Crystal, Space group, Theory, Remark, Volume [Å³/atom]
MnIrCuZn, F-43m, DFT-PBEsol, not the ground state, 13.0